r2SCAN+rVV10 run on In₂SiTe (I4̄2d) finished: rms displacement along one axis at 0 K (In) = 0.045 Å, rms displacement along one axis at 0 K (Si) = 0.053 Å, rms displacement along one axis at 0 K (Te) = 0.041 Å
r2SCAN+rVV10 run on CdCl₅K₂Li (Cmc2₁) finished: rms displacement along one axis at 0 K (K) = 0.068 Å, rms displacement along one axis at 0 K (Li) = 0.099 Å, rms displacement along one axis at 0 K (Cd) = 0.047 Å, rms displacement along one axis at 0 K (Cl) = 0.064 Å
r²SCAN run on AlCuSSe (I2₁2₁2₁) finished: rms displacement along one axis at 0 K (Cu) = 0.054 Å, rms displacement along one axis at 0 K (Al) = 0.051 Å, rms displacement along one axis at 0 K (Se) = 0.041 Å, rms displacement along one axis at 0 K (S) = 0.050 Å
r2SCAN+rVV10 run on Na2AuBi (Cmcm) finished: rms displacement along one axis at 0 K (Na) = 0.081 Å, rms displacement along one axis at 0 K (Au) = 0.044 Å, rms displacement along one axis at 0 K (Bi) = 0.038 Å
r2SCAN+rVV10 run on As₄Ca₅ (Cmce) finished: rms displacement along one axis at 0 K (Ca) = 0.053 Å, rms displacement along one axis at 0 K (As) = 0.044 Å
r²SCAN run on PdBe5 (F-43m) finished: rms displacement along one axis at 0 K (Pd) = 0.032 Å, rms displacement along one axis at 0 K (Be) = 0.064 Å
r2SCAN+U run on MnO₆Sb₂ (P3̄1m) finished: rms displacement along one axis at 0 K (Mn) = 0.046 Å, rms displacement along one axis at 0 K (Sb) = 0.030 Å, rms displacement along one axis at 0 K (O) = 0.053 Å
r²SCAN run on B₈La₂O₁₅ (P2/c) finished: rms displacement along one axis at 0 K (La) = 0.033 Å, rms displacement along one axis at 0 K (B) = 0.048 Å, rms displacement along one axis at 0 K (O) = 0.050 Å